Computed values

formula; space group; system; functional; remark; result
ZnCdSe2; P4/mmm; -; SCAN; -; "N(E) within ~0.2 eV of EF 0.271 states/eV per atom; average Fermi velocity 3.549 10⁵ m/s"
LaZnAl; P4/nmm; -; WC; -; N(E) within ~0.2 eV of EF 0.851 states/eV per atom
Y2AgAuTe; P-6m2; pressure: 3 GPa; WC; -; N(E) within ~0.2 eV of EF 0.996 states/eV per atom
Ir2AgZn3; Cmmm; -; r2SCAN meta-GGA; -; N(E) within ~0.2 eV of EF 0.189 states/eV per atom
Sc2Zr3N4; P-3m1; -; DFT (PBEsol); doubtful; N(E) within ~0.2 eV of EF 0.407 states/eV per atom
Hf4PdAg; Cmmm; -; DFT (PBEsol); -; N(E) within ~0.2 eV of EF 0.513 states/eV per atom
IrCuAl2; P4/mmm; -; r2SCAN meta-GGA; -; "N(E) within ~0.2 eV of EF 0.257 states/eV per atom; average Fermi velocity 7.064 10⁵ m/s"
TiCo2Al3; P4/mmm; -; DFT (PBEsol); -; "N(E) within ~0.2 eV of EF 0.520 states/eV per atom; GH 100.6 GPa; Young's modulus (Voigt–Reuss–Hill average) 249.1 GPa; elastic stiffness c11 282.5 GPa; elastic stiffness c12 86.22 GPa; elastic stiffness c13 121.6 GPa"
Pt2Se3Te; P3m1; pressure: 0.5 GPa; rVV10; -; N(E) within ~0.2 eV of EF 0.323 states/eV per atom
TaNi; P4/nmm; +1.5% biaxial strain in the (001) plane, other dimensions held; mBEEF; -; "N(E) within ~0.2 eV of EF 0.543 states/eV per atom; average Fermi velocity 4.522 10⁵ m/s; strain energy per atom 8.853 meV per atom; mean in-plane normal stress in the tension-positive convention 6.360 GPa"
CaZn2Si; R-3m; -; HSE06 hybrid DFT; -; "N(E) within ~0.2 eV of EF 0.358 states/eV per atom; average Fermi velocity 7.429 10⁵ m/s"
Ta2CN; P-3m1; -; DFT (PBEsol); -; N(E) within ~0.2 eV of EF 0.455 states/eV per atom
AlGeSb; P-3m1; -; HSE06 hybrid DFT; -; "N(E) within ~0.2 eV of EF 0.057 states/eV per atom; GH 34.76 GPa; Young's modulus (Voigt–Reuss–Hill average) 86.45 GPa; elastic stiffness c11 104.2 GPa; elastic stiffness c12 30.82 GPa; elastic stiffness c13 28.54 GPa"
LaIr2Al2; I4/mmm; lattice parameters set to LaIr2Ga2 values; DFT-LDA; -; N(E) within ~0.2 eV of EF 0.503 states/eV per atom
Y2ErAuZn2; P-3m1; -; r2SCAN meta-GGA; -; "N(E) within ~0.2 eV of EF 0.974 states/eV per atom; spin polarization ratio near the Fermi energy -37.33 %; maximum spin magnetic moment on a single atom 2.762 μB"
V4Pd; Fmmm; -; r2SCAN meta-GGA; -; "N(E) within ~0.2 eV of EF 1.181 states/eV per atom; GH 50.03 GPa; Young's modulus (Voigt–Reuss–Hill average) 138.5 GPa; VRH Poisson's ratio 0.384; longitudinal sound velocity vl (polycrystalline) 5.912 km s⁻¹; polycrystalline transverse sound velocity 2.566 km s⁻¹"
Sc2TiAlO; P4/mmm; -; OFR2; -; N(E) within ~0.2 eV of EF 0.704 states/eV per atom
Nb5Al3; Cmmm; -; HSE06 hybrid DFT; -; N(E) within ~0.2 eV of EF 0.473 states/eV per atom
Y3Ni2CuAl3; P-62m; -; r2SCAN+rVV10; -; N(E) within ~0.2 eV of EF 0.635 states/eV per atom
CSiGe2; Pmm2; -; r2SCAN meta-GGA; -; "N(E) within ~0.2 eV of EF 0.205 states/eV per atom; average Fermi velocity 9.462 10⁵ m/s"
MgScCu4; F-43m; lattice parameters set to MgYCu4 values; MS-B86bl; -; N(E) within ~0.2 eV of EF 0.518 states/eV per atom
C11b Cr2Al; -; -2% axial strain in the [100] direction; SCAN; -; "N(E) within ~0.2 eV of EF 0.711 states/eV per atom; average Fermi velocity 3.306 10⁵ m/s; strain energy per atom 5.233 meV per atom; stress along the uniaxial loading direction (positive for tension) -6.852 GPa"
Hf2VNbN4; P3m1; -; r2SCAN meta-GGA; -; N(E) within ~0.2 eV of EF 0.333 states/eV per atom
IrCu3; Pm-3m; -; DFT (PBEsol); doubtful; N(E) within ~0.2 eV of EF 0.729 states/eV per atom